DFT results

crystal, symmetry, case, theory, substitution energy [eV]
In5Al3As4Sb4, "R3m, No. 160", "tellurium substitutional on antimony (site 4 of 4), 1 in 12", MACE-MPA-0 (machine-learned potential), -0.10